DFT results

B2GP-PLYP-D3(BJ)//ωB97X-D3(BJ) predicts that H atom loss from gaseous AlH2(OH2) to form AlH(OH2) (remark: not checked against measurements; a structure keeps a stray imaginary mode) has a bond dissociation energy at 0 K of 2.28 eV.
r2SCAN-D4//ωB97X-D3(BJ) predicts that the gas-phase dissociation AlMe2 → AlMe + CH3 (remark: not checked against measurements) has a bond dissociation energy at 0 K of 2.00 eV.